{"formula": "HfZrO4", "sg": "Pc, No. 7", "case": "La_Hf–W_Hf, ordered alloy, lowest-energy configuration for each charge state", "xc": "DD-r²SCAN", "remark": "its two charges lie on unlike sites or axes; not checked against measurements", "(0/1-) acceptor level above the valence band [eV]": 3.99, "dε(0/-1)/dP, referenced to the VBM [meV/GPa]": 15, "pressure coefficient of E_C − ε(0/-1) [meV/GPa]": -1}
{"formula": "(2×1) reconstruction of clean Si(001)", "case": "band of the Si-B stretch of BH2 bonded to Si and Sn (one mode per cell) at the reacting site after the step BH3(g) → BH2* + H* (at the two atoms of one dimer (bare Si and bare Sn)), in-plane cell area of 2.4 nm²", "xc": "rev-vdW-DF2", "remark": "not checked against measurements; the product may have lower forms", "IR band intensity per simulation cell (electric field along the surface normal) [km/mol]": 0.4}
{"formula": "amorphous InGaZnO4 with 6.9 OH per nm²", "case": "band of the bend of OH bonded to Ga and In (mixed with the C-C stretch of CH3 bonded to C; the higher in wavenumber of 2 such; 2 modes per cell) at the reacting site after the step O-H* + Si(OEt)4 → O-Si(OEt)3* + EtOH, 1.2 nm² cell", "xc": "rev-vdW-DF2", "remark": "such values missed their lab check in r2SCAN+rVV10; one small patch, and a learned potential made the glass; the product may have lower forms", "harmonic vibrational frequency (intensity-weighted average) [cm^-1]": 927}
{"formula": "Ia-3 In2O3 with 9.5×10²⁰ P atoms/cm³ occupying 3.12% of the In positions", "case": "dopants: neutral and periodic, site neighbors: 6 O, lattice: undoped r2SCAN, site symmetry: 2, SOC: off", "xc": "LAK on r²SCAN geometries", "remark": "not checked against measurements", "host-core-aligned shift of the valence band maximum (VBM) with doping [eV]": -0.079, "spectral weight retained by the valence band edge [%]": 74, "P-projected weight of the valence-band edge [%]": 0.0, "ΔE_C on doping (host-core aligned) [eV]": -0.151, "retained spectral weight at the conduction band minimum (CBM) [%]": 91, "projection of the CBM state onto P [%]": 0.7}
{"formula": "CH2 adsorbed on the MeCp-precovered Ir(111) surface (1.9 MeCp/nm²)", "case": "in-plane cell area 1.61 nm²", "xc": "RPBE//rev-vdW-DF2", "remark": "the same calculation in rev-vdW-DF2 missed its lab check on clean surfaces; an adsorbed state may be short-lived", "formation energy relative to CH4(g) and H2(g) [eV]": 1.30}
{"formula": "4H-SiC", "case": "C_Si–Sc_Si, 4H polytype, charge 0, spin 1/2, on the hexagonal site of Si and the quasi-cubic site of Si, about Cs symmetry, nucleus: Sc with 4 C at 2.10 to 2.23 Å, part of the defect, 3.0 Å from the atom with the most spin", "xc": "HSE", "spin-up minus spin-down electron count in the atom's Voronoi cell [electrons]": 0.009, "atomic p spin population ρ_p (PAW sphere) [electrons]": 0.002, "atomic d spin population ρ_d (PAW sphere) [electrons]": 0.006}
{"formula": "amorphous oxide of Ga and Zn in the atomic ratio 1:2", "case": "Ga atom (bonded to 4 O; 3.43 Å from the defect) at an O vacancy (charge +2; the missing O was bonded to 1 Ga and 2 Zn; nearest metals Zn at 2.3 Å, Zn at 2.6 Å, Ga at 2.9 Å, Zn at 3.1 Å and Zn at 3.1 Å)", "xc": "HSE06 on r²SCAN geometries", "remark": "such values missed their lab check; a learned potential made the glass; the sign means little, as η is near 1", "NQCC C_Q for Ga-71 [MHz]": -21.5}
{"formula": "a free-standing (10-11) film of 6 cation layers cut from hexagonal (P-3m1) La2O3", "case": "indexed on a 3.9 × 3.9 × 6.1 Å cell, 2×1 cell, with 5 H2O taken up on each face per 55 Å² cell", "xc": "PBEsol on r²SCAN+rVV10 geometries", "remark": "not checked against measurements", "excess energy over bulk hexagonal (P-3m1) and gas-phase H2O at 0 K [meV per cation]": -241.2}
{"formula": "a-InGaZnO (In:Ga:Zn = 1:2:1)", "case": "12 O atoms (those within 4 Å of the defect) at interstitial H (charge -1; as H on metal; nearest metals Ga at 1.6 Å, Ga at 1.8 Å, Ga at 2.8 Å, In at 3.0 Å and Ga at 3.2 Å)", "xc": "r²SCAN", "remark": "not checked against measurements; a learned potential made the glass; usually not the lowest form at this charge; without the cell's charged background, about 0.2 eV higher per unit of positive charge", "average initial-state O 1s BE shift vs. the same atoms in the defect-free cell [eV]": -0.18}
{"formula": "H_i near HfO2/In-terminated InP(001)", "case": "6.2 Å into the InP from interface 2, the lower cation-terminated (001) face of InP against HfO2, bonded to 1 P at charge +1, bonded to 1 In at charge -1", "xc": "HSE", "remark": "one site in one model; its depth differs with its charge; this method missed its lab check", "energy of the +1/-1 transition level relative to the valence-band edge of InP [eV]": 1.31, "(+1/-1) charge transition level below the CBM of InP [eV]": 0.01, "defect level (+1/-1) above E_V of a-HfO2 [eV]": 2.83, "thermodynamic transition level (+1/-1), energy below the conduction band minimum of amorphous HfO2 [eV]": 2.73}
{"formula": "monoclinic ZrO2(-111), starting from the bare surface, with 2 F put in place of O at 10.5 per nm²", "case": "recoil ejection of ZrF from the surface, outward-normal kick to the whole ZrF group incl. shared ligands, 3 Zr-O, 4 Zr-F and 1 F-Zr bonds to the surface, Zr 4.33 Å below the highest atom, 1.33 nm² cell, 0 K, one trajectory, 19.78 eV recoil, departing fragment = kicked atoms plus ligands that stayed on them, minus any that broke away", "xc": "r²SCAN molecular dynamics", "remark": "may be off, as the trajectory didn't conserve energy well", "height gained by the departing fragment at t = 84.69 fs [Å]": 3.54, "height gained by the departing fragment at t = 101.42 fs [Å]": 4.03, "height gained by the departing fragment at t = 123.56 fs [Å]": 4.50, "height gained by the departing fragment at t = 160.08 fs [Å]": 5.02, "height gained by the departing fragment at t = 193.18 fs [Å]": 5.50, "height gained by the departing fragment at t = 231.7 fs [Å]": 6.01}
{"formula": "zincblende GaAs", "case": "Ga_As–Si_As, charge +1, spin 1, about Cs symmetry, nucleus: As with 4 Ga at 2.42 to 2.47 Å, 4.03 Å from the atom with the most spin, mean of 2 alike", "xc": "HSE", "remark": "the ground state is unsure; the isotropic part lacks core polarization; in a test radical the isotropic part was over 25% off the all-electron value", "⁷⁵As principal hyperfine coupling constant of smallest magnitude [MHz]": -2.59, "principal HFCC A(⁷⁵As), intermediate in magnitude [MHz]": -4.11, "principal HFCC A(⁷⁵As), greatest in magnitude [MHz]": 30.0}